Computed values

Task: estimate the ωB97M-V/SMD//B3LYP-D4 result for Si-Si bond cleavage in Si(SiH$_{3}$)(OH)$_{2}$-SiH$_{3}$ (a cluster model of silicon) by HF$_{2}$⁻ in aqueous solution (no additional explicit H2O molecules, 1 mol/L etchant, associative route) (remark: this method missed its lab check; with so few waters the barrier may be far off).
Answer: gas-phase electronic contribution to ΔG‡ at 25 °C 9.9 kJ/mol, contribution of implicit solvation to the free energy of activation at 25 °C 27.5 kJ/mol, vibrational zero-point term in the activation Gibbs energy at T = 25 °C -1.7 kJ/mol, thermal enthalpy contribution to ΔG‡ at 25 °C 0.4 kJ/mol and ΔG‡ − ΔH‡ at 25 °C (entropic term, −TΔS‡) -2.7 kJ/mol

Task: estimate the ωB97M-V/SMD//B3LYP-D4 result for the cleavage of the W–O bond by HF in water for the WO$_{2}$(OH)-OWO$_{2}$OH cluster model of WO$_{3}$ (6 additional explicit water molecules, 1 M etchant, pathway in which the metal first binds the incoming group) (remark: this method missed its lab check; the metal has fewer neighbors than in many solids, so may react far more easily than its film; the metal may hold too few waters; ωB97M-V's barriers on metals are below measured ones; forms with a further bridge, which can be much lower, were left out).
Answer: gas-phase electronic contribution to ΔG‡ at 25 °C 28.8 kJ/mol, contribution of implicit solvation to the free energy of activation at 25 °C 35.9 kJ/mol, vibrational zero-point term in the activation Gibbs energy at T = 25 °C -4.2 kJ/mol, thermal enthalpy contribution to ΔG‡ at 25 °C -3.6 kJ/mol and ΔG‡ − ΔH‡ at 25 °C (entropic term, −TΔS‡) 5.5 kJ/mol

Task: estimate the ωB97M-V/SMD//B3LYP-D4 result for the aqueous cleavage of the W-O bond of WO2(OH)-OWO2OH (a cluster model of WO3) by acid hydrolysis with H3O⁺ (4 further explicit waters, etchant at 1 mol/L, hydrolysis) (remark: this method missed its lab check; the vibrations don't confirm a saddle; the metal has fewer neighbors than in many solids, so may react far more easily than its film; the metal may hold too few waters; ωB97M-V's barriers on metals are below measured ones; forms with a further bridge, which can be much lower, were left out).
Answer: gas-phase electronic contribution to ΔG‡ at 25 °C 16.7 kJ/mol, contribution of implicit solvation to the free energy of activation at 25 °C 30.1 kJ/mol, vibrational zero-point term in the activation Gibbs energy at T = 25 °C -3.8 kJ/mol, thermal enthalpy contribution to ΔG‡ at 25 °C -1.0 kJ/mol and ΔG‡ − ΔH‡ at 25 °C (entropic term, −TΔS‡) 0.3 kJ/mol

Task: estimate the ωB97M-V/SMD//B3LYP-D4 result for aqueous-phase scission of the silicon–germanium bond in SiH(GeH$_{3}$)$_{2}$-GeH$_{3}$ (a molecular model for SiGe) by the NH$_{2}$O⁻ ion (extra explicit waters: 3, etchant: 1 M, mechanism: associative) (remark: this method missed its lab check; ωB97M-V's barriers for Ge and SiGe are far above those from measured etch rates).
Answer: gas-phase electronic contribution to ΔG‡ at 25 °C -44.7 kJ/mol, contribution of implicit solvation to the free energy of activation at 25 °C 63.7 kJ/mol, vibrational zero-point term in the activation Gibbs energy at T = 25 °C -9.8 kJ/mol, thermal enthalpy contribution to ΔG‡ at 25 °C 2.2 kJ/mol and ΔG‡ − ΔH‡ at 25 °C (entropic term, −TΔS‡) 49.8 kJ/mol

Q: What does ωB97M-V/SMD//B3LYP-D4 give for the cleavage by aqueous H$_{3}$PO$_{4}$ of the Ti–N bond in a Ti(OH)$_{3}$-NH$_{2}$ cluster modeling the oxidized surface of titanium nitride (3 additional explicit water molecules, 1 M etchant, pathway in which the metal first binds the incoming group) (remark: this method missed its lab check; the metal has fewer neighbors than in many solids, so may react far more easily than its film; the metal may hold too few waters; ωB97M-V's barriers on metals are below measured ones)?
A: The gas-phase electronic contribution to ΔG‡ at 25 °C is 59.7 kJ/mol, the contribution of implicit solvation to the free energy of activation at 25 °C is -12.4 kJ/mol, the vibrational zero-point term in the activation Gibbs energy at T = 25 °C is -1.6 kJ/mol, the thermal enthalpy contribution to ΔG‡ at 25 °C is 0.9 kJ/mol and the ΔG‡ − ΔH‡ at 25 °C (entropic term, −TΔS‡) is -2.9 kJ/mol.